Computed values

α-copper(I) tetrachloroaluminate, -0.5% uniaxial strain along [001] / DFT (PBEsol) / static dielectric constant 4.6
GaAlN2 (P3m1), -1% uniaxial strain along [1-100] / DFT (PBE) / static dielectric constant 9.6